[HSE06] alpha-quartz silica, hafnium substitutional on silicon paired with a germanium substitutional on silicon, charge -1, spin 1/2, about C1 symmetry, nucleus: Si with 4 O at 1.59 to 1.63 Å, 3.08 Å from the atom with the most spin (remark: a lower, rearranged state exists; the isotropic part lacks core polarization): A_iso(²⁹Si) = -10.1 MHz, silicon-29 dipolar hyperfine coupling constant (A∥ − A_iso)/2 = -0.80 MHz
[r2SCAN] HZO (#7), hydrogen interstitial paired with a carbon substitutional on oxygen, on the O sublattice with 2 Hf and 1 Zr neighbours, average bond length 2.11 Å, total magnetization 1 μB for q = 0 and 0 μB for q = -1, in a metastable structure at q = -1 (remark: one charge is never the lowest (negative U); the host also self-traps holes; such values missed their lab check): full width at half maximum of the emission band at 0 K for hole capture at charge -1 = 0.47 eV
[rev-vdW-DF2] Mo(110)-(2×1)-O surface, 0.5 ML O in threefold hollows, band of the S-H stretch of SH bonded to three Mo (one mode per cell) at the reacting site after the step H2S → SH* + H* (H2S dissociates at a bond to H), cell area 1.1 nm² (remark: not checked against measurements; the product may have lower forms): infrared band strength per cell for out-of-plane polarisation = 0.9 km/mol
[ωB97X-D3(BJ)] the gas-phase protolysis TaH3Cp2 + CH3SH → TaH2(CH3S)Cp2 + H2: Ta–H interatomic distance for the bond that reacts in the first reactant = 1.77 Å, Ta–H Mayer bond order in the first reactant (reacting bond) = 0.92, first reactant's Hirshfeld charge on tantalum = 0.25 e, internuclear distance of the reacting H–S bond in the second reactant = 1.34 Å, Mayer bond index for the H-S bond that reacts in the second reactant = 0.98
[r2SCAN] interstitially dissolved N at the Σ5 (210)[001] symmetric tilt GB of fcc Cu, nitrogen at an areal density of one atom per 0.14 nm² of interface, tensile loading normal to the interface at 0 K, transverse lattice held constant, 30-site bicrystal with a minimum width of 3.6 Å and interfaces 12 Å apart, strain based on the impurity-free bicrystal's length (remark: a rearranged structure's, as it gave way in part first, so it may depend much on the loading steps): distance between the Cu-N neighbours that the load stretches most (at the highest stress) = 4.20 Å, radius of the biggest void at the stress peak, to the nearest nucleus = 2.4 Å, largest lateral slip between neighbouring atoms at the highest stress = 1.6 Å
[RPBE//r2SCAN+rVV10] Rh(111) + 8.0 S/nm² (adsorbed on the bare surface), removal of one surface atom as Rh(g), 0.75 nm² surface cell (remark: not checked against measurements; an upper bound; r2SCAN+rVV10's magnetism here may be an artefact): removal energy of the most easily removed site found, with surface species providing any ligands = 5.74 eV
[r2SCAN on HSE06 geometries] wurtzite aluminum nitride, sulfur substitutional on nitrogen paired with an oxygen substitutional on nitrogen, charge +1, spin 1/2, about C1 symmetry, nucleus: Al with 4 N at 1.87 to 1.89 Å, 5.01 Å from the atom with the most spin (remark: this charge is never the stable one): ²⁷Al quadrupolar coupling constant = 1.55 MHz, spin density integrated over the atom's Voronoi cell = 0.012 electrons
[r2SCAN] m-hafnium oxide, titanium interstitial, charge state 0 (remark: the ground state's spin is unsure): average net Bader charge of 2 oxygen atoms at a distance of 3.2 Å from the defect centre = -1.37 e, QTAIM charge of a single Hf atom 3.2 Å away from the defect centre = 2.62 e, QTAIM charge of a single O atom 3.3 Å away from the defect centre = -1.36 e, QTAIM charge of a single Hf atom 3.4 Å away from the defect centre = 2.63 e